Q: What does DFT-r2SCAN give for Cl on C's site next to Mg on Si's site in 4H-SiC (P63mc) (4H polytype, charge -1, on the C site with 4 Si at 1.88 to 1.90 Å and the Si site with 4 C at 1.88 to 1.89 Å)?
A: The mean Bader charge per atom for 2 C atoms lying 4.0 Å from the defect center is -2.77 e.

Task: estimate the DD-PBE0 on HSE06 geometries result for Al-site Ta (Ta_{Al}) in α-alumina (charge +1, spin 1/2, about C1 symmetry, nucleus: O with 3 Al at 1.86 to 2.04 Å and 1 Ta at 2.09 Å, 2.09 Å from the atom with the most spin).
Answer: ¹⁷O isotropic hyperfine coupling constant -4.50 MHz, electron–nuclear dipolar coupling constant T for ¹⁷O (A∥ = A_iso + 2T) -4.88 MHz, ¹⁷O quadrupolar coupling constant CQ 2.78 MHz and spin-up minus spin-down electron count in the atom's Voronoi cell 0.044 electrons